Calculated properties

In the lab, unstrained Mn5Ge3 (hexagonal Mn5Si3 (D8_8) type, P63/mcm) shows a saturation moment per atom of 1.56 μB (earlier measurement). When D88 Mn5Ge3 (+2.4% biaxial strain parallel to (0001)) is calculated with PBEsol, the net magnetic moment is 1.61 μB/atom.

When MnPdSeS3 [Cm] (at the lattice parameters of MnNiSeS3) is calculated with rev-vdW-DF2, the net magnetic moment is 0.41 μB/atom.